- KInSe2 (I-42d): GGA-PBE ρ 3.757 g/cc, average nearest-neighbor distance ⟨dNN⟩ 2.792 Å, unit-cell parameter a 7.565 Å, c-axis lattice parameter 9.636 Å, mean bond length at the K site for 4-fold coordination 3.300 Å